Calculated properties

Calculations on YPd5P2 [Immm, orthorhombic] with r2SCAN yield a N_4d(E_F) of Y in states/(eV·Y atom) of 0.47, a N_4d(E_F) of Pd in states/(eV·Pd atom) of 0.40 and a N_3p(E_F) of P in states/(eV·P atom) of 0.49. Calculations on Ba5Sr2Ag [Pbam] with r2SCAN yield a N_5d(E_F) of Ba in states/(eV·Ba atom) of 0.86, a N_4d(E_F) of Sr in states/(eV·Sr atom) of 0.69 and a N_4d(E_F) of Ag in states/(eV·Ag atom) of 0.025. With r2SCAN, we obtain for SrIr6In12 [R-3m, rhombohedral] a N_4d(E_F) of Sr in states/(eV·Sr atom) of 0.26, a N_5d(E_F) of Ir in states/(eV·Ir atom) of 0.37, a N_5s(E_F) of In in states/(eV·In atom) of 0.048 and a N_5p(E_F) of In in states/(eV·In atom) of 0.26. With r2SCAN, we obtain for Y3Mg3Ir2Ag [P-62m, hexagonal] a N_4d(E_F) of Y in states/(eV·Y atom) of 0.95, a N_5d(E_F) of Ir in states/(eV·Ir atom) of 0.34 and a N_4d(E_F) of Ag in states/(eV·Ag atom) of 0.037.